Calculated properties

compound  space group  case  method  result
rhombohedral Cd1 Hf2 N4 Sr1  R-3m  -  r²SCAN+rVV10  formation enthalpy -1.35 eV per atom
triclinic O4 V1 W1  P-1  -  r²SCAN+U  bulk modulus 220 GPa
TiCu3Au  Cm  start: r²SCAN  G0W0 from r²SCAN  G0W0 electron lifetime at 2 eV 2.3 fs; single-shot GW inelastic MFP of excited electrons at 2 eV 1.1 nm; hot-hole lifetime at 2 eV (G0W0) 12.3 fs; inelastic mean free path (IMFP) of 2 eV holes from G₀W₀ 4.1 nm; single-shot GW inelastic MFP of excited electrons at 5 eV 0.7 nm
monoclinic Bi1 In3 Pb2 S8  C2/m  -  r2SCAN meta-GGA  theoretical density 5.73 g/cm^3; energy relative to the most stable decomposition products 55 meV/atom; cohesive energy (E$_{coh}$) 3.40 eV per atom
T′-La$_{2}$PdO$_{4}$  I4/mmm  -  r2SCAN meta-GGA  formation enthalpy -2.83 eV per atom
orthorhombic B2 Be1 C1 N4  Pmn2$_{1}$  -  r2SCAN meta-GGA  formation enthalpy -0.89 eV per atom
monoclinic Al1 Mo1 O3  P2$_{1}$/m  -  r²SCAN+U  calculated E$_{g}$ (direct) 3.51 eV
(110) tetragonal Be1 Co4 Si1 Ti2 surface  I4$_{1}$/amd  -  r2SCAN meta-GGA  surface energy σ 2.51 J/m²
hexagonal Cl1 N2 Sc1 Y2  P6$_{3}$/mmc  -  r2SCAN meta-GGA  bulk modulus 110 GPa
orthorhombic Br2 Cl1 Sc1  Immm  -  evGW0  calculated VBM–CBM gap 5.50 eV
Li2MgTa2Nb2O8  Pm  -  r2SCAN meta-GGA  high-frequency dielectric constant ε$_{∞}$ (r2SCAN) 7.84
stannite Cu2HgSiTe4  I-42m  temperature: 300, bands: hse06, carriers: holes, doping: 19  AMSET without the carriers' screening of phonons (r²SCAN's bands fitted to HSE06's, with spin-orbit coupling)  AMSET-calculated hole mobility μ$_{h}$ at 300 K 160 cm2/V·s; hole drift mobility along the second-best axis at T = 300 K from AMSET 150 cm2/V·s; Fröhlich scattering fraction for holes in the impurity-free crystal at 300 K 94 %; polar optical phonon scattering rate of holes in the pure crystal at 300 K 25.8 per ps; AMSET-calculated mobility at 300 K for a hole concentration of 10¹⁹ cm⁻³ 114 cm2/V·s; electrical conductivity σ computed with AMSET for 10¹⁹ cm⁻³ hole doping at 300 K 183 S/cm
As2Te2Se  P21/c  -  r²SCAN+D4  bulk modulus 18 GPa
monoclinic Ge1 P2 Se2 Zn3  Pm  -  r²SCAN+rVV10  mean free path above which phonons carry half of the heat at 300 K (Boltzmann transport, r²SCAN) 148.5 nm; Γ$_{4ph}$/Γ$_{total}$ of heat-carrying phonons at 300 K (r2SCAN, BTE) 10.6 %
Cu3GaTe4  Pmn21  -  r2SCAN meta-GGA  V/N 26.0 Å^3/atom
hexagonal Re14 Ru1 W1  P-6m2  -  r2SCAN meta-GGA  net magnetic moment μ 0.00 Bohr magnetons per atom